r²SCAN run on MoFeGe in Pnma finished: density = 8.87 g cm⁻³, decomposition energy ΔEd (compound minus competing phases) = 101 meV/atom, cohesive energy = 4.74 eV per atom, N(EF) = 0.70 per eV per atom
r²SCAN run on Sn14Si16Bi5 in P-3, no spin finished: computed direct band gap = 0.18 eV
r²SCAN+rVV10 run on indium bismuth antimonide In4Bi3Sb in I-42m, #121 finished: density = 6.77 g cm⁻³, decomposition energy ΔEd (compound minus competing phases) = 2 meV/atom, cohesive energy = 2.71 eV per atom, N(EF) = 0.01 per eV per atom
rev-vdW-DF2 run on S in R-3m, #166 finished: net magnetization = 0.00 μ_B/atom